Compound	Symmetry	System	Theory	Remark	Result
rhombohedral CsBiF$_4$	R-3m, rhombohedral	under 6 GPa	DFT (r2SCAN)	-	change in volume -9.064 %
tetragonal tungstia	P-42$_1$m, tetragonal	-	DFT (LDA)	doubtful	hole mass (harmonic mean over directions) 1.589 m_e